Simulation summary

1. Sc2Zn3Ge in No. 166: MACE-MPA-0 (machine-learned potential) C44 55.94 GPa, ν_VRH 0.261, longitudinal wave speed cL in a polycrystal 5.170 km/s, shear sound speed (polycrystalline) 2.939 km/s, θD^el 379.3 K
2. ScKF4 in No. 123: SevenNet-0 (machine-learned potential) C44 19.54 GPa, ν_VRH 0.287, longitudinal wave speed cL in a polycrystal 6.068 km/s, shear sound speed (polycrystalline) 3.318 km/s, θD^el 457.9 K
3. MgAg2Se4 in No. 88: HSE C44 16.47 GPa, maximum zone-centre phonon frequency ω_max of the modelled cell 242.8 cm⁻¹, ν_VRH 0.365, longitudinal wave speed cL in a polycrystal 3.446 km/s, shear sound speed (polycrystalline) 1.590 km/s, θD^el 188.8 K
4. LaRuSn3 in No. 107: PET-OMAD-S (machine-learned potential) C44 8.38 GPa, ν_VRH 0.409, longitudinal wave speed cL in a polycrystal 3.545 km/s, shear sound speed (polycrystalline) 1.391 km/s, θD^el 161.6 K
5. YAu3P in P4mm: PET-OMat-S (machine-learned potential) C44 8.36 GPa, ν_VRH 0.428, longitudinal wave speed cL in a polycrystal 2.931 km/s, shear sound speed (polycrystalline) 1.040 km/s, θD^el 129.8 K
6. SrCdAsI in No. 166: PET-OMat-S+D3(BJ) (machine-learned potential) C44 8.97 GPa, ν_VRH 0.266
7. Ag3AuTe2 in No. 155: GGA-PBEsol C44 -0.12 GPa
8. GeBiSe3 in No. 162: PET-OMat-S+D3(BJ) (machine-learned potential) C44 7.06 GPa, maximum zone-centre phonon frequency ω_max of the modelled cell 309.7 cm⁻¹, ν_VRH 0.297